First-principles data

HSE06 predicts that ScCo2In in Fm-3m (remark: without LO-TO splitting) has a top optical phonon of 272 cm⁻¹. PBEsol predicts that CsRbLi4F6 in Cmmm (remark: without LO-TO splitting) has a top optical phonon of 442 cm⁻¹. r2SCAN predicts that InAl4AsSb4 in R3m (+1.5% uniaxial strain along [11-20], other dimensions held) (remark: without LO-TO splitting) has a top optical phonon of 350 cm⁻¹. SevenNet-l3i5 (machine-learned potential) predicts that MoRh3Al2 in P4/mmm (remark: without LO-TO splitting) has a top optical phonon of 346 cm⁻¹.